Calculated properties

- InGaZnO4 (amorphous, low density, 4.75 g/cm³), O atom (bonded to 2 In and 1 Zn at 1.91 to 2.10 Å), defect-free, quenched sample 8: HSE06 on r2SCAN geometries (remark: such values missed their lab check; a learned potential made the glass) ¹⁷O quadrupolar coupling constant C_Q 3.91 MHz